With Kwant, on bands from HSE06 with spin-orbit coupling, we obtain for chalcopyrite zinc silicon arsenide in I-42d, no. 122 (donors: 5, acceptors: 5, bias: 0.6) a tunnelling current at a reverse bias of 0.6 V of 1.9 log₁₀ of A/cm², a tunnelling resistance at zero bias of 2.4 log₁₀ of Ω cm² and a peak forward tunnelling current of -4.1 log₁₀ of A/cm².